Task: estimate the r2SCAN+rVV10 result for InLa₆Te₅ in C2/m.
Answer: shear modulus 28.5 GPa, Young's modulus 73.2 GPa, Poisson ratio 0.28, density 6.42 g/cm³, hydrostatic bulk modulus 56.2 GPa and universal anisotropy index 3.0

Task: estimate the r2SCAN result for AgP₃O₉ in C222₁.
Answer: distance to the next valence band of its spin 0.00 eV

Task: estimate the r2SCAN+rVV10 result for CeS₃ in Cmcm.
Answer: hole mass (along a) 1.5 m_e, hole mass (along c) 2.5 m_e and hole mass (along b) 38 m_e

Q: What does r2SCAN give for Zn₄VNb in F4̄3m?
A: The states at the Fermi level is 0.80 per eV per atom.